KRhSeS (C2/m, #12) by r²SCAN -> directionally averaged hole effective mass (harmonic mean) 1.372 m_e, Voigt–Reuss–Hill shear modulus 35.31 GPa, VRH Young's modulus 89.56 GPa, ΔE_mix vs. P-3m1 KRhSe2 and P-3m1 KRhS2 10.80 meV atom⁻¹, Poisson's ratio (Voigt–Reuss–Hill average) 0.268, polycrystalline P-wave velocity 4.788 km s⁻¹
Rb2CaCl2I2 (I4/mmm, #139) by optB88-vdW -> directionally averaged hole effective mass (harmonic mean) 1.276 m_e
K2NiTe2 (C2/m, #12) by HSE06 -> directionally averaged hole effective mass (harmonic mean) 0.469 m_e
Sr2NbSbO7 (Cm) by r²SCAN (remark: doubtful) -> directionally averaged hole effective mass (harmonic mean) 1.627 m_e
KNa2YBr6 (R3, #146) by vdW-DF-C09 (remark: doubtful) -> directionally averaged hole effective mass (harmonic mean) 7.418 m_e
Sr2SI2 (C2/m, #12) by rVV10 -> directionally averaged hole effective mass (harmonic mean) 0.609 m_e
Bi3InTe6 (Cmc21, #36) by GGA-PBEsol (remark: doubtful: the gap is so narrow that the bands may be inverted) -> directionally averaged hole effective mass (harmonic mean) 0.331 m_e
TlSbO4 (Cmmm, #65) by r²SCAN (remark: doubtful: the gap is so narrow that the bands may be inverted) -> directionally averaged hole effective mass (harmonic mean) 1.691 m_e